First-principles data

Task: estimate the r2SCAN meta-GGA result for tetragonal MgAu$_2$O$_4$(211) surface (I4$_1$/a, No. 88) (remark: may be polar).
Answer: E$_{surf}$ 1.3 J m⁻²

Q: What does r²SCAN+rVV10 give for tetragonal ordered Cd$_{0.25}$Zn$_{0.75}$Se(110) surface (I$\bar{4}$2m, No. 121)?
A: The E$_{surf}$ is 0.5 J m⁻².